Calculated properties

aqueous silicon–hydrogen bond oxidation in the SiH(GeH3)(OH)–H cluster model of SiGe with HO2⁻ as the oxidizing agent (1 M etchant, +3 explicit H2O, multi-step oxidation) was studied in LC-ωPBE-D3(BJ)/SMD//B3LYP-D4 (remark: this method missed its lab check), where its Gibbs energy of activation at 25 °C taken as the largest increase from the reactants or any preceding minimum equals 87.6 kJ mol⁻¹ and its common logarithm of the transition-state theory (TST) rate per bond per second in 1 molar etchant at 25 °C equals -2.5.